formula, symmetry, case, functional, remark, result
alpha-quartz SiO2, P3221, "interstitial H, net spin 1 μB at charge 0 and 0 μB at charge -1", HISS, one charge is never the lowest (negative U), mass-weighted displacement ΔQ between charge states 0 and -1 4.57 amu^½ Å; ΔR_max between charge states 0 and -1 0.60 angstrom
an extra Ga atom in amorphous SiO2, -, "charge 0, mean over cells' lowest sites", r²SCAN+rVV10 on r²SCAN geometries, not checked against measurements; a learned potential made the glass, insertion energy relative to bulk Ga 2.40 eV; solution energy relative to an isolated Ga atom -0.63 eV
cyclic adsorbate cyclo[C(CCH)CCHCHCH] on an Ir(211) slab, -, -, optB88-vdW//rev-vdW-DF2, the same calculation in rev-vdW-DF2 missed its lab check, formation energy with CH4(g) and H2(g) as reference states 6.65 eV
"*HI → *H + *I on Ru(0001), I precoverage 5.9 atoms/nm²", -, slab area 1.02 × 10⁻¹⁴ cm² per cell, RPBE//rev-vdW-DF2, not checked against measurements, ΔEr (each adsorbed species calculated separately) -1.03 eV
aluminium arsenide, -, "Ti(i) defect, dopant-favourable growth limit, μ_Ti − μ_Ti(elemental) = -1.11 eV", r²SCAN with HSE06 band edges, a lower state may be missing; not checked against measurements, defect formation energy of the +2 charge state for EF at the valence band edge 0.64 eV; defect formation energy of the +1 charge state for EF at the valence band edge 1.28 eV; formation energy for EF in the middle of the band gap 2.33 eV
the intermediate in the aqueous cleavage of the Ge-Ge bond of GeH2F-GeH3 (a cluster model of germanium) by F⁻, -, "3 further explicit waters, etchant at 1 mol/L, direct path with no adduct; at this point: with the bond broken and a new group on the center", ωB97M-V/SMD//B3LYP-D4, -, intrinsic atomic orbital (IAO) charge on the Ge center 1.26 e; IAO partial charge of the leaving germanium atom -0.39 e; Ge-O WBO (newly formed bond) 0.34
clean W(110) surface, -, "acetic acid adsorbed, 1.13 nm² of surface per supercell", r²SCAN+rVV10, the adsorbed molecule has a nearly broken bond, shortest distance from the molecule's C to the surface's W 2.20 angstrom; shortest distance from the molecule's O to the surface's W 2.11 angstrom; maximum adsorption-induced C–O bond stretching in the molecule 21 %; net molecular charge in the adsorbed state (Bader partitioning) -1.06 e
CO adsorbed on Al-terminated θ-CuAl2(001) precovered with 10.9 O per nm², -, 1.46 nm² cell, rev-vdW-DF2, "this method missed its lab check on clean surfaces; the surface itself rearranges; the layer rearranges into a higher form than its reference, and a lower one may exist; an adsorbed state may be short-lived; the layer has a lower arrangement that the search missed; may include a further rebuilding of the surface", adsorption energy E_ads (negative = bound) -1.14 eV; change in E_ads with respect to the pristine surface (positive = less strongly bound) -0.32 eV
tungsten silicide, "I4/mmm, No. 139", Cl(Si) defect, LAK + defect scattering theory, "not checked against measurements; only the initial slope, as a whole at.% may add far less", "Δρ0,avg/c in the dilute limit 237 μΩ cm per at.%"
free-standing (111) slab of polar orthorhombic (Pca21) Hf0.5Zr0.5O2 with 5 cation layers, -, "c-axis polarization, alternating hafnium and zirconium planes, NH3 uptake of 1 per 45 Å² per side", r²SCAN+rVV10, not checked against measurements, interlayer separation Δz between cation planes 1 and 2 (plane 1 at the positive polar surface) 2.911 angstrom; interlayer separation Δz between cation planes 2 and 3 (plane 1 at the positive polar surface) 2.970 angstrom; interlayer separation Δz between cation planes 3 and 4 (plane 1 at the positive polar surface) 2.968 angstrom; interlayer separation Δz between cation planes 4 and 5 (plane 1 at the positive polar surface) 2.958 angstrom
gas-phase reaction [GaCl2I]2 → 2 GaCl2I, -, -, PBE0-D3(BJ), -, "dissociation enthalpy (T = 298 K) 92.4 kJ mol⁻¹; ΔS(298 K, 1 bar) for the reaction 183 J/(mol K)"
C on Sb's site in free-standing monolayer antimonene (buckled honeycomb), -, -, HSE06, "such sites, shapes and spins missed their lab check", "μ_spin, net, at charge +1 0.0 Bohr magnetons; d_min(C–Sb) in charge state +1 2.15 angstrom; net Bader charge of C in the +1 charge state -1.15 e; μ_spin, net, at charge 0 1 Bohr magnetons; d_min(C–Sb) in charge state 0 2.17 angstrom; net Bader charge of C in the 0 charge state -1.19 e"